Computed values

| Crystal | Space group | experimental value | Method | Result |
|---|---|---|---|---|
| Ta3AsSe2 | P-62m, No. 189 | - | DFT-PBEsol | ρ_calc 12.56 g cm⁻³; E_compound − E_competing phases 187 meV/atom; total density of states (TDOS) at E_F 0.53 per eV per atom |
| Nb2VO3 | P4/mmm, No. 123 | - | r²SCAN+U | ρ_calc 6.58 g cm⁻³; E_compound − E_competing phases 98 meV/atom; total density of states (TDOS) at E_F 0.23 per eV per atom |
| Ge4Te3S | R3m, No. 160 | - | r²SCAN+rVV10 | ρ_calc 5.62 g cm⁻³; E_compound − E_competing phases 69 meV/atom; cohesive energy 3.41 eV per atom |
| YSbS3 | Pnma, No. 62 | - | DFT-r2SCAN | ρ_calc 4.33 g cm⁻³; E_compound − E_competing phases 57 meV/atom; cohesive energy 4.40 eV per atom |
| NaLiB2C2 | P-6m2, No. 187 | - | DFT-r2SCAN | ρ_calc 2.44 g cm⁻³; E_compound − E_competing phases 28 meV/atom; cohesive energy 5.31 eV per atom; total density of states (TDOS) at E_F 0.02 per eV per atom |
| MgSn3Te4 | R3m, No. 160 | - | r²SCAN+rVV10 | ρ_calc 5.60 g cm⁻³; E_compound − E_competing phases 34 meV/atom; cohesive energy 3.21 eV per atom |
| Li3Al4AsS6 | R3, No. 146 | - | DFT-r2SCAN | ρ_calc 2.32 g cm⁻³; E_compound − E_competing phases 5 meV/atom; cohesive energy 4.18 eV per atom |
| 24R-silicon carbide | - | SiC (4-layer polytype, P63mc): density 3.21 g/cm³ (ceramic, sintered, mixed 4H/6H, powder with 0.6 wt% O); SiC (zincblende, F-43m): cohesive energy 6.15 eV per atom | DFT-r2SCAN | ρ_calc 3.22 g cm⁻³; E_compound − E_competing phases -300 meV/atom; cohesive energy 6.44 eV per atom |
| Y2Ir3Ge5 | Ibam, No. 72 | - | DFT-r2SCAN | ρ_calc 10.34 g cm⁻³; E_compound − E_competing phases -2 meV/atom; cohesive energy 5.68 eV per atom; total density of states (TDOS) at E_F 0.34 per eV per atom |
| Al2CO | I-42d | Al2CO (wurtzite, P63mc): density 3.09 g/cm³ (X-ray density) | r²SCAN+rVV10 | ρ_calc 3.06 g cm⁻³; E_compound − E_competing phases 108 meV/atom; cohesive energy 5.94 eV per atom |
| As2O2S | P2_1/c, No. 14 | - | r²SCAN+rVV10 | ρ_calc 3.86 g cm⁻³; E_compound − E_competing phases 57 meV/atom; cohesive energy 3.85 eV per atom |
| niobium(III) oxide | C2/c, No. 15 | - | DFT-r2SCAN | ρ_calc 6.87 g cm⁻³; E_compound − E_competing phases 39 meV/atom; cohesive energy 6.82 eV per atom; total density of states (TDOS) at E_F 0.22 per eV per atom |
| TaBeB | I-4m2, No. 119 | - | DFT-r2SCAN | ρ_calc 11.24 g cm⁻³; cohesive energy 6.66 eV per atom; total density of states (TDOS) at E_F 0.067 per eV per atom |
| Cs2TlInSb2 | P-1, No. 2 | - | r²SCAN+rVV10 | ρ_calc 5.90 g cm⁻³; E_compound − E_competing phases -17 meV/atom; cohesive energy 2.51 eV per atom |
| Li2Cd3Cl8 | C2/m | - | DFT-r2SCAN | ρ_calc 3.40 g cm⁻³; E_compound − E_competing phases 14 meV/atom; cohesive energy 2.87 eV per atom |
| RbBaTiTaO6 | P6_3/mmc, No. 194 | - | DFT-r2SCAN | ρ_calc 6.70 g cm⁻³; E_compound − E_competing phases 25 meV/atom; cohesive energy 6.36 eV per atom |
| TiSe3O8 | Ia-3 | - | r²SCAN+rVV10 | ρ_calc 4.36 g cm⁻³; E_compound − E_competing phases 68 meV/atom; cohesive energy 4.36 eV per atom |
| Li2NiCuH6 | Fm-3m, No. 225 | - | DFT-r2SCAN | ρ_calc 3.34 g cm⁻³; E_compound − E_competing phases 29 meV/atom; cohesive energy 2.78 eV per atom; total density of states (TDOS) at E_F 0.14 per eV per atom |
| TlBiO2 | I-4 | - | DFT-r2SCAN | ρ_calc 9.07 g cm⁻³; E_compound − E_competing phases -21 meV/atom; cohesive energy 3.58 eV per atom |
| AgCdAlTe3 | C222_1, No. 20 | - | DFT-r2SCAN | ρ_calc 5.42 g cm⁻³; E_compound − E_competing phases 5 meV/atom; cohesive energy 2.87 eV per atom |
| Cu5HgSn2Te4Se4 | P-42m, No. 111 | - | DFT-r2SCAN | ρ_calc 6.29 g cm⁻³; E_compound − E_competing phases 26 meV/atom; cohesive energy 3.09 eV per atom; total density of states (TDOS) at E_F 0.30 per eV per atom |
| CsK3Fe4Si4O16 | P2_1, No. 4 | - | r²SCAN+U+rVV10 | ρ_calc 3.31 g cm⁻³; E_compound − E_competing phases 2 meV/atom |
| MgP2 | P41212 | - | r²SCAN+rVV10 | ρ_calc 2.09 g cm⁻³; E_compound − E_competing phases 76 meV/atom; cohesive energy 3.44 eV per atom |
| NaLi4F5 | R-3m, No. 166 | - | DFT-r2SCAN | ρ_calc 2.77 g cm⁻³; E_compound − E_competing phases 26 meV/atom; cohesive energy 4.27 eV per atom |
| TlTe3 | Im-3m, No. 229 | - | r²SCAN+rVV10 | ρ_calc 7.64 g cm⁻³; E_compound − E_competing phases 60 meV/atom; cohesive energy 2.55 eV per atom; total density of states (TDOS) at E_F 0.61 per eV per atom |
| Cu4Zn | I4/m | - | DFT-r2SCAN | ρ_calc 8.98 g cm⁻³; E_compound − E_competing phases 3 meV/atom; cohesive energy 3.47 eV per atom; total density of states (TDOS) at E_F 0.27 per eV per atom |
| Ta3SeS8 | P21/m | - | vdW-DF-cx | ρ_calc 6.68 g cm⁻³; total density of states (TDOS) at E_F 0.133 per eV per atom |
| Li6PdSc2O7 | P-1, No. 2 | - | r²SCAN+rVV10 | ρ_calc 3.49 g cm⁻³; E_compound − E_competing phases 27 meV/atom; cohesive energy 5.12 eV per atom |
| cobalt pyrovanadate | P-1, No. 2 | - | r²SCAN+U | ρ_calc 4.14 g cm⁻³; E_compound − E_competing phases 22 meV/atom |
| Y2ZrN3 | C2/m, No. 12 | - | DFT-r2SCAN | ρ_calc 6.33 g cm⁻³; E_compound − E_competing phases 3 meV/atom; cohesive energy 6.69 eV per atom; total density of states (TDOS) at E_F 0.18 per eV per atom |
| MnRuSn | P2_1/m, No. 11 | - | DFT-r2SCAN | ρ_calc 9.28 g cm⁻³; cohesive energy 4.38 eV per atom; total density of states (TDOS) at E_F 0.495 per eV per atom |
| MgTiN2 | I-42d, No. 122 | - | r²SCAN+rVV10 | ρ_calc 3.35 g cm⁻³; E_compound − E_competing phases 149 meV/atom; cohesive energy 5.56 eV per atom |